DFT results

## AgHg2InSe4 (I-42m), -2% biaxial strain in the (001) plane
HSE06 hybrid DFT results
theoretical energy gap: 0.40 eV

## AlLaCO (P6_3mc)
GW (G0W0@HSE06) results
theoretical energy gap: 2.25 eV

## HfScN2 (P6_3/mmc)
r2SCAN meta-GGA results
theoretical energy gap: 0.00 eV

## ordered AlP0.5Sb0.5 (Pmc2_1), -1.2% strain applied along the [001] axis
TASK results
theoretical energy gap: 1.77 eV